{"formula": "O vacancy near the interface of amorphous HfO₂ on single-layer WSe₂", "case": "layer: amorphous HfO₂, distance from interface 2: 6.3 Å, bonded atoms: 3 Hf", "xc": "r²SCAN+rVV10", "remark": "one site in one model; shallow levels aren't counted; the defect moves or rebonds away from this site; a lower structure may be missing", "equilibrium defect charge for any Fermi-level position within the band gap of monolayer WSe₂ [e]": 2}